Rb2ZrTiS5 (rubidium zirconium titanium sulfide) (space group #36)
functional: r²SCAN+rVV10
a-axis hole effective mass: 4.3 mₑ
hole effective mass along the b axis: 11 mₑ
hole mass parallel to the c-axis: 16 mₑ